Computed values

Task: estimate the DFT (r2SCAN) result for Ta3Ti2C5 [C2/m] (uniaxially strained by -1.5% along [010]).
Answer: calculated energy gap 0.0 eV